DFT results

When orthorhombic CdBa$_2$As$_2$(130) (space group Cmc2$_1$) is calculated with r²SCAN+rVV10, the surface formation energy is 0.68 J/m².